{"compound": "HfOTe", "space_group": "P3m1", "system": "(11-20) surface, 3.5 Å film", "method": "optB88-vdW", "electron affinity [eV]": 3.88}
{"compound": "Ge4SSeTe2 (010)", "space_group": "Cm", "system": "film 8.0 angstroms in thickness", "method": "HSE06@PBE", "electron affinity [eV]": 3.84}
{"compound": "CaCl2 (110)", "space_group": "Fm-3m", "system": "film 9.4 angstroms in thickness", "method": "DFT-LDA", "electron affinity [eV]": 2.04}
{"compound": "In3As2Sb (11-20)", "space_group": "P3m1", "system": "film 4.4 angstroms in thickness", "method": "PBE+D3", "electron affinity [eV]": 3.50}
{"compound": "Hg2SSe (10-10)", "space_group": "P6_3mc", "system": "film 3.8 angstroms in thickness", "method": "DFT (PBE)", "electron affinity [eV]": 4.83}
{"compound": "PbSnO2", "space_group": "P4mm", "system": "sheet, 3 layers", "method": "DFT (r2SCAN)", "remark": "doubtful", "electron affinity [eV]": 5.69}
{"compound": "SrCdF4 (11-20)", "space_group": "R-3m", "system": "film 4.0 angstroms in thickness", "method": "DFT (PBEsol)", "electron affinity [eV]": 2.66}
{"compound": "BiSbSeTe2", "space_group": "R3m", "system": "sheet, layer count 2", "method": "RPBE+D3", "remark": "doubtful", "electron affinity [eV]": 5.05}
{"compound": "2H-GaSb (11-20)", "system": "film 4.4 angstroms in thickness", "observed": "GaSb (zinc blende, F-43m): electron affinity = 4.06 eV", "method": "revPBE", "electron affinity [eV]": 3.64}
{"compound": "CdZnSSe (11-20)", "space_group": "P3m1", "system": "film 6.2 angstroms in thickness", "method": "PBE0@PBE", "electron affinity [eV]": 3.39}
{"compound": "ZrSSe", "space_group": "R3m", "system": "sheet, layer count 3", "method": "PBE+D3(BJ)", "remark": "doubtful", "electron affinity [eV]": 5.59}
{"compound": "GaAl2P2As", "space_group": "P3m1", "system": "(11-20) surface, 7.8 Å film", "method": "DFT (PBE)", "electron affinity [eV]": 4.10}
{"compound": "CdCl2", "space_group": "R-3m", "system": "sheet, layer count 2", "method": "hybrid DFT (HSE06)", "electron affinity [eV]": 3.94}
{"compound": "WMoS3Te", "system": "sheet", "method": "DFT-LDA", "remark": "doubtful", "electron affinity [eV]": 4.66}
{"compound": "HfO2", "system": "(100) film, ≈9-Å-thick layer", "method": "HSE06@PBE", "electron affinity [eV]": 1.36}
{"compound": "GaAl2As3", "space_group": "I-4m2", "system": "(100) surface, 8.1 Å film", "method": "HSE06@PBE", "electron affinity [eV]": 3.81}
{"compound": "Sb2Te3", "space_group": "Pnma", "system": "sheet, 1 layer", "method": "DFT-LDA", "electron affinity [eV]": 4.32}
{"compound": "YAlO3", "system": "(11-20) film, about 8 Å thick (on the ordered crystal's own axes)", "method": "DFT (r2SCAN)", "electron affinity [eV]": 2.11}
{"compound": "Hf3SSe5", "space_group": "Cm", "system": "sheet, 1 layer", "method": "PBE+D3(BJ)", "electron affinity [eV]": 4.96}
{"compound": "MgZn3S4 (11-20)", "space_group": "P3m1", "system": "film 9.6 angstroms in thickness", "method": "DFT (PBEsol)", "electron affinity [eV]": 3.44}
{"compound": "In3AsSb2 (010)", "space_group": "Imm2", "system": "film 20.3 angstroms in thickness", "method": "hybrid DFT (HSE06)", "electron affinity [eV]": 4.11}
{"compound": "Ga3Al2PAs4 (11-20)", "space_group": "R3m", "system": "film 6.0 angstroms in thickness", "method": "DFT (PBE)", "electron affinity [eV]": 4.85}
{"compound": "In2SeS", "space_group": "P3m1", "system": "sheet, 4 layers", "method": "HSE06@PBE", "remark": "doubtful", "electron affinity [eV]": 4.39}
{"compound": "Al2O3 (11-20)", "space_group": "R-3", "system": "film 9.6 angstroms in thickness", "observed": "Al2O3 (phase not stated): electron affinity = 1 eV", "method": "HSE06@PBE", "electron affinity [eV]": 3.19}